First-principles data

Calculations on magnesium cluster (n = 4) on a bare monoclinic-phase HfO2(-111) substrate (lowest form found, unreacted with the surface) with r2SCAN+rVV10 (remark: this method missed its lab check; the flat form isn't level) yield an energy per atom relative to the bulk metal of 0.56 eV, a binding energy per atom against free atoms (positive if bound) of 1.26 eV and an energy to split into adsorbed clusters of 2 and 2 atoms of 0.77 eV.

Calculations on a 5-atom Pd cluster on the bare RuAl(110) surface (lowest form found, unreacted with the surface) with RPBE (remark: the same calculation in r2SCAN+rVV10 missed its lab check; this method wrongly makes the bulk metal magnetic) yield an energy per atom relative to the bulk metal of -0.25 eV.